Crystal	Symmetry	Theory	Remark	Highest optical phonon frequency at Γ [1/cm]
CaLa₂AlO	P4/mmm, No. 123	SevenNet-0 (machine-learned potential)	without LO-TO splitting	240